DFT results

We ran GGA-PBEsol on SrNi<sub>2</sub>Ge<sub>2</sub>(101) surface in I4/mmm (d<sub>slab</sub> = 7.6 Å) and found that its work function is 4.3 eV.
When LiMoOsAl(110) surface in F-43m (d<sub>slab</sub> = 10.6 Å) is calculated with HSEsol, the density of states N(E) averaged over approximately E<sub>F</sub> ± 0.2 eV is 0.426 states/eV per atom.
When ordered Ga<sub>0.6</sub>Al<sub>0.4</sub>As<sub>0.6</sub>Sb<sub>0.4</sub> in Cm is calculated with r²SCAN+rVV10, the formation energy per atom is -0.4 eV/atom.
When TbZrSb(100) surface in I4/mmm (d<sub>slab</sub> = 4.2 Å) is calculated with SevenNet-0 (machine-learned potential), the surface energy is 1.0 J/m².
We ran GGA-PBEsol on Ta<sub>2</sub>Ga in I4/mmm and found that its atomic volume is 17 Å³/atom.
We ran GGA-PBEsol on Ta substituting for Zr in Hf3ZrBi2P2 in P3m1 (1 in 4) and found that its substitutional energy is 1.6 eV.
We ran HSEsol on LiMnF<sub>4</sub>(010) surface in P2<sub>1</sub>/c (d<sub>slab</sub> = 4.6 Å) and found that its IP is 9.5 eV.
We ran r²SCAN on a neutral As-on-Cu antisite defect in Sr<sub>2</sub>PdCuAs<sub>2</sub> in P-6m2 (periodic cell with 24 atoms) (remark: doubtful) and found that its density of states N(E) averaged over approximately E<sub>F</sub> ± 0.4 eV is 0.241 states/eV per atom.
We ran r²SCAN on Nb<sub>6</sub>PtGa(100) surface in I4/mmm (d<sub>slab</sub> = 9.5 Å) and found that its computed energy band gap is 0.0 eV.
We ran r²SCAN on CdGeN<sub>2</sub>(110) surface in I-42d (d<sub>slab</sub> = 5.2 Å) and found that its CBM depth below vacuum is 4.3 eV.
We ran PET-MAD-S 1.6 (machine-learned potential) on a neutral Pd vacancy in Pd3Bi2S2 in I213 (28-atom cell, from the pure elements) and found that its formation energy E<sub>f</sub> is 1.1 eV.
We ran HSE12 on Cr<sub>4</sub>Ni in Fmmm and found that its density of states N(E) averaged over approximately E<sub>F</sub> ± 0.2 eV is 0.510 states/eV per atom.